amorphous Ga-Zn mixed oxide with a molar Ga-to-Zn ratio of 2:1, metal atom (of those within 4 Å) whose 1s level changes most at an O vacancy (charge +2) by HSE06 on r²SCAN geometries (remark: such values missed their lab check; a learned potential made the glass; some sites include a lasting rearrangement of the glass) -> magnitude of the ⁶⁷Zn quadrupole coupling constant C_Q, averaged over 4 sites where the metal is Zn 31.1 MHz, smallest magnitude of C_Q = e²qQ/h for ⁶⁷Zn among 4 sites where the species is Zn 24.8 MHz, upper end of the range of ⁶⁷Zn C_Q magnitudes across 4 sites occupied by zinc 47.3 MHz, 1σ scatter of absolute ⁶⁷Zn C_Q values over 4 sites occupied by Zn 10.9 MHz
non-crystalline InGaZnO₄, nearest metal to an H on metal at an O vacancy holding two H (charge +2) by LAK on r²SCAN geometries (remark: such values missed their lab check; a learned potential made the glass; some sites include a lasting rearrangement of the glass) -> magnitude of the ⁶⁷Zn quadrupole coupling constant C_Q, averaged over 5 sites where the metal is Zn 19.0 MHz, smallest magnitude of C_Q = e²qQ/h for ⁶⁷Zn among 5 sites where the species is Zn 13.0 MHz, upper end of the range of ⁶⁷Zn C_Q magnitudes across 5 sites occupied by zinc 26.1 MHz, 1σ scatter of absolute ⁶⁷Zn C_Q values over 5 sites occupied by Zn 4.8 MHz, mean absolute ⁷¹Ga quadrupolar coupling constant C_Q over 6 sites where that atom is Ga 15.2 MHz, magnitude of the weakest ⁷¹Ga NMR quadrupolar coupling C_Q among 6 such Ga sites 8.8 MHz
amorphous Ga-Zn mixed oxide with a molar Ga-to-Zn ratio of 1:5, nearest metal to an H on metal at an O vacancy holding one H (charge +1) by DFT-r2SCAN (remark: such values missed their lab check; a learned potential made the glass; some sites include a lasting rearrangement of the glass) -> magnitude of the ⁶⁷Zn quadrupole coupling constant C_Q, averaged over 4 sites where the metal is Zn 14.8 MHz, smallest magnitude of C_Q = e²qQ/h for ⁶⁷Zn among 4 sites where the species is Zn 11.0 MHz, upper end of the range of ⁶⁷Zn C_Q magnitudes across 4 sites occupied by zinc 17.1 MHz, 1σ scatter of absolute ⁶⁷Zn C_Q values over 4 sites occupied by Zn 2.6 MHz
amorphous InGaZnO_x (In/Ga/Zn molar ratio 1/3/6), metal with a share of the trapped electrons at interstitial H (charge -1; with two electrons trapped on metals) by DFT-r2SCAN (remark: such values missed their lab check; a learned potential made the glass; some sites may ionize in a larger cell; some sites include a lasting rearrangement of the glass; most sites are probably less stable than at charge +1) -> magnitude of the ⁶⁷Zn quadrupole coupling constant C_Q, averaged over 10 sites where the metal is Zn 20.9 MHz, smallest magnitude of C_Q = e²qQ/h for ⁶⁷Zn among 10 sites where the species is Zn 10.9 MHz, upper end of the range of ⁶⁷Zn C_Q magnitudes across 10 sites occupied by zinc 41.2 MHz, 1σ scatter of absolute ⁶⁷Zn C_Q values over 10 sites occupied by Zn 9.1 MHz
amorphous InGaZnO_x (In/Ga/Zn molar ratio 1/1/4), metal atom (of those within 4 Å) whose 1s level changes most at an O vacancy (charge +2) by DFT-r2SCAN (remark: such values missed their lab check; a learned potential made the glass; some sites include a lasting rearrangement of the glass) -> magnitude of the ⁶⁷Zn quadrupole coupling constant C_Q, averaged over 11 sites where the metal is Zn 43.8 MHz, smallest magnitude of C_Q = e²qQ/h for ⁶⁷Zn among 11 sites where the species is Zn 19.0 MHz, upper end of the range of ⁶⁷Zn C_Q magnitudes across 11 sites occupied by zinc 54.8 MHz, 1σ scatter of absolute ⁶⁷Zn C_Q values over 11 sites occupied by Zn 12.2 MHz, size of the quadrupole coupling C_Q of ⁶⁷Zn (mean over the 7 sites where it's bonded to 3 O) 50.6 MHz, size of the quadrupole coupling C_Q of ⁶⁷Zn (mean over the 4 sites where it's bonded to 4 O) 32.1 MHz
amorphous InGaZnO_x (In/Ga/Zn molar ratio 2/1/3), nearest metal to an H on metal at interstitial H (charge -1) by HSE06 on r²SCAN geometries (remark: such values missed their lab check; a learned potential made the glass; some sites aren't minima in HSE06; most sites probably have a lower form) -> magnitude of the ⁶⁷Zn quadrupole coupling constant C_Q, averaged over 4 sites where the metal is Zn 25.6 MHz, smallest magnitude of C_Q = e²qQ/h for ⁶⁷Zn among 4 sites where the species is Zn 16.8 MHz, upper end of the range of ⁶⁷Zn C_Q magnitudes across 4 sites occupied by zinc 39.2 MHz, 1σ scatter of absolute ⁶⁷Zn C_Q values over 4 sites occupied by Zn 9.8 MHz
amorphous InGaZnO_x (In/Ga/Zn molar ratio 4/2/3), nearest metal to an H on metal at an O vacancy holding one H (charge -1; with two electrons trapped on metals) by DFT-r2SCAN (remark: such values missed their lab check; a learned potential made the glass; most sites may ionize in a larger cell; most sites are probably less stable than at charge +1) -> magnitude of the ⁶⁷Zn quadrupole coupling constant C_Q, averaged over 5 sites where the metal is Zn 20.5 MHz, smallest magnitude of C_Q = e²qQ/h for ⁶⁷Zn among 5 sites where the species is Zn 15.0 MHz, upper end of the range of ⁶⁷Zn C_Q magnitudes across 5 sites occupied by zinc 25.6 MHz, 1σ scatter of absolute ⁶⁷Zn C_Q values over 5 sites occupied by Zn 4.6 MHz